{"formula": "Be at an Ti site in a-Ti38B25N37", "case": "arithmetic mean over sites", "xc": "DFT (r2SCAN)", "remark": "a learned potential made the glass", "local magnetic moment of Be [μ_B]": 0, "minimum interatomic distance to Be [Å]": 1.65}